Computed values

formula	symmetry	system	method	result
AsS2	P21	(11-1) surface, ending in S over AsS and, on the other side, ending in S over AsS and 2 S	r2SCAN+rVV10	avg. surface energy γ_s 0.22 J m-2; mean tensile surface stress τ (in-plane average) 0.0 N/m
Ho₂Ni₂Pb intermetallic	Cmmm, orthorhombic	(001) surface, outermost layer 2 Ho, subsurface Ni₂Pb and, on the other side, outermost layer Ni₂Pb, subsurface 2 Ho	r²SCAN	avg. surface energy γ_s 1.46 J m-2; mean tensile surface stress τ (in-plane average) 1.0 N/m
ZrNi4Zn	F-43m	(100) surface, ending in Zn over 2 Ni and, on the other side, ending in 2 Ni over Zr	r²SCAN	avg. surface energy γ_s 2.29 J m-2; mean tensile surface stress τ (in-plane average) 2.0 N/m
magnesium zinc tin arsenide MgZnSn₂As₄	I4̄, tetragonal	(101) surface, outermost layer a half-occupied layer of Zn, subsurface As and Sn and, on the other side, outermost layer a half-occupied layer of Zn, subsurface As and Mg	r2SCAN+rVV10	avg. surface energy γ_s 0.91 J m-2; mean tensile surface stress τ (in-plane average) 1.0 N/m
Cd₂GeSiP₄	I4̄, tetragonal	(001) surface, outermost layer a half-occupied layer of CdGe, subsurface 2 P	r²SCAN	avg. surface energy γ_s 1.01 J m-2; empty surface state depth below E_C 0.93 eV; mean tensile surface stress τ (in-plane average) 0.7 N/m
BaLa2MnS5	I4/mcm	(101) surface, ending in S over BaMn and, on the other side, ending in La over S	r²SCAN	avg. surface energy γ_s 0.81 J m-2; energy of occupied surface states above the valence band maximum 0.14 eV; mean tensile surface stress τ (in-plane average) 0.2 N/m
α-P₃N₅	C2/c, monoclinic	(101̄) surface, outermost layer PN₂, subsurface P and, on the other side, outermost layer P, subsurface N	r²SCAN	avg. surface energy γ_s 1.52 J m-2; mean tensile surface stress τ (in-plane average) 0.5 N/m
LaTiGe3	P63/mmc	(10-11) surface, ending in half a plane of Ge over Ti and, on the other side, ending in half a plane of Ge over Ge	r²SCAN	avg. surface energy γ_s 1.36 J m-2; mean tensile surface stress τ (in-plane average) 1.1 N/m
Ti8N5	P-4m2	(100) surface, ending in Ti4N2 over Ti4N3 and, on the other side, ending in Ti4N3 over Ti4N2	r²SCAN	avg. surface energy γ_s 1.80 J m-2; mean tensile surface stress τ (in-plane average) 3.9 N/m
MoRu₇ intermetallic	P6̄m2, hexagonal	(101̄0) surface, outermost layer 2 Ru, subsurface MoRu and, on the other side, outermost layer 2 Ru, subsurface 2 Ru and MoRu	r²SCAN	avg. surface energy γ_s 2.99 J m-2; mean tensile surface stress τ (in-plane average) 3.5 N/m
Sr₆CaSn(BO₃)₆	R3̄, rhombohedral	(101̄1) surface, outermost layer O, subsurface B and, on the other side, outermost layer Sr, subsurface 2 O	r²SCAN	avg. surface energy γ_s 1.04 J m-2; energy of occupied surface states above the valence band maximum 0.66 eV; empty surface state depth below E_C 0.58 eV; mean tensile surface stress τ (in-plane average) 0.0 N/m
Sr₂MnTe₂F₂	P4̄m2, tetragonal	(110) surface, outermost layer Sr₂Te₂, subsurface MnF₂ and, on the other side, outermost layer MnF₂, subsurface Sr₂Te₂	r²SCAN	avg. surface energy γ_s 0.59 J m-2; energy of occupied surface states above the valence band maximum 0.18 eV; empty surface state depth below E_C 0.21 eV; mean tensile surface stress τ (in-plane average) 0.0 N/m
TiO(SO₄)	C2/c, monoclinic	(021) surface, outermost layer a half-occupied layer of O, subsurface S, 2 O (out of O₂S), a half-occupied layer of O, O, Ti (out of TiO) and TiO₂ and, on the other side, outermost layer O (out of TiO), subsurface a half-occupied layer of O, S (out of O₂S), 2 O, O, Ti, O, a half-occupied layer of O and S	r²SCAN	avg. surface energy γ_s 0.69 J m-2; energy of occupied surface states above the valence band maximum 1.31 eV; mean tensile surface stress τ (in-plane average) 0.8 N/m
barium arsenide BaAs₂	Pc, monoclinic	(010) surface, outermost layer a half-occupied layer of Ba, subsurface 2 As, Ba and As and, on the other side, outermost layer a half-occupied layer of Ba, subsurface As	r2SCAN+rVV10	avg. surface energy γ_s 0.57 J m-2; mean tensile surface stress τ (in-plane average) 0.5 N/m
Sc3AuGa5	P-62m	(11-21) surface, ending in 2 Ga over 2 Sc and, on the other side, ending in AuGa over Sc	r²SCAN	avg. surface energy γ_s 1.17 J m-2; mean tensile surface stress τ (in-plane average) 2.0 N/m
scandium zinc aluminum germanide Sc₃ZnAl₃Ge₂	P6̄2m, hexagonal	(0001) surface, outermost layer Al₃Ge₂, subsurface Sc₃Zn and, on the other side, outermost layer Sc₃Zn, subsurface Al₃Ge₂	r²SCAN	avg. surface energy γ_s 1.65 J m-2; mean tensile surface stress τ (in-plane average) 2.6 N/m